First-principles data

•In≡P2O dangling bond with an added Cl, near the Al$_2$O$_3$/InP(001) interface with In termination, 0.3 Å deep in InP, measured from interface 2, its cation-terminated (001) bottom face adjoining Al$_2$O$_3$
functional: r2SCAN
remark: one site in one model; shallow levels aren't counted; a lower structure may be missing; the passivant also bonds to other atoms
stable charge state q for E$_F$ anywhere in the InP band gap: 0.00 e